Computed values

PBEsol gives tetragonal Y2Co3RuGe4 (P-4m2) an E_f of -0.67 eV/atom.
MACE-MPA-0 (machine-learned potential) gives AgAuCu4 (C2/m) (2 + 2 superlattice) an isotropic shear modulus μ (Hill approximation) of 36.83 GPa, a polycrystalline Young's modulus (Hill) of 100.3 GPa, a Poisson's ratio from the Hill-averaged bulk and shear moduli of 0.362, a longitudinal acoustic velocity (polycrystalline average) of 3.939 km s⁻¹, a transverse elastic wave velocity in the polycrystal of 1.833 km s⁻¹ and a Debye characteristic temperature from elastic data of 254.3 K.
r2SCAN+rVV10 gives Hf6CN (P312) a DOS within ~0.4 eV of E_F of 0.598 states/eV per atom.
PBEsol predicts that cubic TiPdNiAl (F-43m) has an E_f of -0.67 eV/atom.
WC predicts that cubic ordered Zr0.5Ti0.5Mn2 (F-43m) has a net magnetization of 0.39 Bohr magnetons per atom.
PBEsol predicts that orthorhombic ordered Ti3Ta0.5Nb0.5 (Pmm2) (superlattice with 1/1 periodicity) has an E_f of 0.07 eV/atom.
vdW-DF-C09 predicts that trigonal PdPt2NiSiGe (P3m1) (superlattice with 1/1 periodicity) has a computed band-gap energy of 0.00 eV.
SevenNet-l3i5 (machine-learned potential) gives tetragonal YLuLa6O2 (P4/mmm) (superlattice with 1/1 periodicity) a bulk modulus B of 54 GPa.